1. wurtzite GaN with Li on 8.33% of the cation sites and Zr on 16.7% of the cation sites, stress-free, one quasi-random Ga36Zr8Li4N48 cell, single domain: r2SCAN+rVV10 clamped-ion piezoelectric constant e33 -0.86 C/m², ionic contribution to the piezoelectric coefficient e33 2.63 C/m², clamped-ion elastic constant C33 396 GPa